Calculated properties

r2SCAN+rVV10 gives CuRe$_{2}$O$_{8}$·4H$_{2}$O [P-1, No. 2] a magnetisation of 0.047 T.
DFT-r2SCAN gives Fe$_{2}$CoNi$_{8}$ [C2/m, No. 12] a magnetisation of 1.33 T and a spin polarisation at Fermi level of -64 %.
DFT-r2SCAN predicts that TiMnRu$_{2}$ [P4/mmm, No. 123] has a magnetisation of 0.69 T and a spin polarisation at Fermi level of 58 %.
r2SCAN+U predicts that Tl3CeBr6 [P21/c] has a magnetisation of 0.031 T.
r2SCAN+U predicts that MnBi<sub>2</sub>CeO<sub>6</sub> [#146] has a magnetisation of 0.39 T.
r2SCAN+U gives CoO$_{2}$ [Pnnm, No. 58] a magnetisation of 0.47 T and a spin polarisation at Fermi level of -100 %.
DFT-r2SCAN predicts that ordered RbMg$_{1.5}$Hg$_{0.5}$F$_{6}$ [R-3m, No. 166] has a magnetisation of 0.083 T.
DFT-r2SCAN gives Y$_{2}$CuSn$_{2}$ [C2/m, No. 12] a magnetisation of 0.050 T and a spin polarisation at Fermi level of -16 %.
DFT-r2SCAN gives Hf4VSn [C2/c] a magnetisation of 0.027 T and a spin polarisation at Fermi level of 1 %.
DFT-r2SCAN gives Zr$_{6}$Co$_{5}$Ir [Cmmm, No. 65] a magnetisation of 0.34 T and a spin polarisation at Fermi level of 55 %.
DFT-r2SCAN gives AcUPu2O8 [Pmmm] a magnetisation of 0.63 T and a spin polarisation at Fermi level of 100 %.
DFT-r2SCAN gives Fe2Ni5Pt4 [C2/m] a magnetisation of 0.96 T and a spin polarisation at Fermi level of -58 %.
DFT-r2SCAN gives Cs$_{2}$UTa$_{3}$O$_{12}$ [R-3m, No. 166] a magnetisation of 0.030 T and a spin polarisation at Fermi level of -49 %.
DFT-r2SCAN gives Fe$_{5}$CoPt$_{2}$ [I4/mmm, No. 139] a magnetisation of 2.01 T and a spin polarisation at Fermi level of -55 %.
DFT-r2SCAN predicts that ordered Ta$_{0.5}$Nb$_{0.5}$Co$_{2}$ [F-43m, No. 216] has a magnetisation of 0.97 T and a spin polarisation at Fermi level of 11 %.
DFT-r2SCAN predicts that TiV$_{3}$ [Fm-3m, No. 225] has a magnetisation of 0.17 T and a spin polarisation at Fermi level of -3 %.